Simulation summary

Q: What does r²SCAN + spin-orbit coupling give for K3Li2Ba3Al4O2(BO3)6F (space group P-62c)?
A: The VB spin splitting is 0.00 meV and the energy separation of the spin-split conduction bands is 0.00 meV.

Task: estimate the r²SCAN result for ScZrTi2Sb2 (space group I4mm).
Answer: volume per atom 20.9 Å^3/atom